1. β-Si₃N₄(0001) surface, 7.3 Å film: PBE0@PBE theoretical bandgap energy 4.01 eV; vs observed: bulk Si3N4 (amorphous): band gap = 5.0 eV (298 K)
2. Y₄Mg₂Ge₃Sb [No. 38]: GGA-PBEsol theoretical bandgap energy 0.00 eV
3. arsenopyrite FeAsS(010) surface, 14.0 Å film: HSE06 hybrid DFT (remark: doubtful: the step to a band edge, which was taken from another method's bands, may not hold here) theoretical bandgap energy 0.74 eV; vs observed: bulk FeAsS (P21/c): band gap = 0.78 eV
4. Bi₃SbS₃Te₃ [No. 6], 2D form, 1 layer: HSE06@PBE theoretical bandgap energy 1.34 eV
5. zinc-blende InP [F-43m], (110) surface, 12.5 Å film: HSE06@PBE theoretical bandgap energy 1.75 eV; vs observed: bulk InP (sphalerite, F-43m): band gap = 1.35 eV (at Γ)
6. hafnium zirconium titanium oxide HfZrTi₂O₈ [No. 21]: GW (G₀W₀@PBE) theoretical bandgap energy 3.78 eV
7. hafnium tin sulfide HfSn₃S₈, 2D form: HSE06 hybrid DFT theoretical bandgap energy 1.69 eV
8. AgNO₂ [No. 44]: r2SCAN+D4 theoretical bandgap energy 1.40 eV
9. intermetallic MnNiAl₂(110) surface [No. 123], 7.8 Å film: rev-vdW-DF2 theoretical bandgap energy 0.00 eV
10. lead selenide PbSe [No. 63], 2D form, 3 layers: HSE06@PBE theoretical bandgap energy 1.39 eV; vs observed: bulk PbSe (phase not stated): band gap = 0.26 eV (direct, at L point)
11. zinc-blende GaN: HSE06@PBE theoretical bandgap energy 2.74 eV; vs observed: band gap = 3.3 eV (zincblende, 0 K)
12. CuPt-ordered InGaAs2 [R3m], (11-20) surface, 8.4 Å film: HSEsol theoretical bandgap energy 1.52 eV; vs observed: Ga0.5In0.5As (alloy): band gap = 0.8 eV (polycrystal, 100 K, direct, n = 5e16 to 2.5e18 cm-3, photoconductivity)
13. intermetallic BeVMn(010) surface [No. 40], 11.6 Å film: GGA-PBEsol (remark: doubtful) theoretical bandgap energy 0.00 eV
14. ordered Ta₀.₅Nb₀.₅C [No. 164]: r2SCAN+SOC theoretical bandgap energy 0.00 eV
15. ordered AlAs₀.₅Sb₀.₅(112̄0) surface [No. 160], 4.2 Å film: LAK theoretical bandgap energy 2.06 eV
16. BiSrO₂I(100) surface [No. 63], 11.7 Å film: HSEsol theoretical bandgap energy 2.56 eV